{"formula": "CaZnAl", "sg": "Imma", "xc": "r2SCAN+SOC", "formation energy [eV atom⁻¹]": -0.3}